HSE12s run on CsCl-type IrAl finished: mean density of states in a window of roughly ±0.4 eV centred on E_F = 0.190 states/eV per atom
DFT (r2SCAN) run on Ir2Si (space group Pnma), Sn substituting for Si, 1 in 8 finished: mean density of states in a window of roughly ±0.4 eV centred on E_F = 0.465 states/eV per atom
hybrid DFT (HSE06) run on Sc3Au2CuZn3 (space group P-62m), (10-10) surface, 12.2 Å film finished: calculated band gap E_g = 0.00 eV
r²SCAN-L run on Ba2Al2P2O (space group I4/mmm, #139) finished: mean density of states in a window of roughly ±0.4 eV centred on E_F = 0.379 states/eV per atom